DFT results

Within PBEsol, tetragonal NbAgIn₂ (space group P4/mmm, No. 123) is found to have an E_f of -0.01 eV atom⁻¹. cubic Ba₂Ge (space group Fm3̄m, No. 225) was studied in SCAN, where its E_f equals -0.52 eV atom⁻¹. Within PET-MAD-S 1.6 (machine-learned potential), monoclinic ordered PbS₀.₇₅Te₀.₂₅ (space group C2/m, No. 12) is found to have an E_f of -0.63 eV atom⁻¹. PbGe12Si3 (space group P3m1) was studied in PET-OMAD-S (machine-learned potential), where its E_f equals 0.07 eV atom⁻¹. monoclinic KRbLaBiSe₄ (space group P2/m, No. 10) was studied in LDA (remark: doubtful: it includes the strain energy of another functional's geometry), where its E_f equals -1.27 eV atom⁻¹. wurtzite HgS (space group P63mc) was studied in PET-OMAD-S (machine-learned potential), where its E_f equals -0.19 eV atom⁻¹. As measured, HgS (P3121) has a formation enthalpy of -58.16 kJ/mol, or -0.3014 eV/atom (298 K, red form). Ba2Sc2AsP (space group Imma) was studied in r²SCAN, where its E_f equals -1.11 eV atom⁻¹. cubic Mg₂Cu₆C (space group Fm3̄m, No. 225) was studied in HSE06, where its E_f equals 0.20 eV atom⁻¹. tetragonal Li₄CuSi (space group P4/mmm, No. 123) was studied in r2SCAN+SOC, where its E_f equals 0.19 eV atom⁻¹. Within HSE06, rhombohedral Al₂In₃P₄Sb (space group R3m, No. 160) is found to have an E_f of -0.37 eV atom⁻¹. cubic Ba₃GeO₅ (space group P4̄3m, No. 215) was studied in MACE-MPA-0 (machine-learned potential), where its E_f equals -2.58 eV atom⁻¹. Within r2SCAN+rVV10, hexagonal NbWSe₂Te₂ (space group P6̄m2, No. 187) is found to have an E_f of -0.49 eV atom⁻¹. Within vdW-DF-cx, LaNiCu2 (space group R3m) is found to have an E_f of -0.15 eV atom⁻¹. Within HSE06, MoWC2 (space group P63/mmc) (remark: doubtful: it includes the strain energy of another functional's geometry) is found to have an E_f of -0.04 eV atom⁻¹. Within SCAN+rVV10, Sn2S3 (space group R-3m) is found to have an E_f of -0.44 eV atom⁻¹. As measured, Sn2S3 (Pnma) has a formation enthalpy of -263.59 kJ/mol (298 K). Within r²SCAN, Ba3Au2Cu2As4 (space group P-3m1) is found to have an E_f of -0.78 eV atom⁻¹.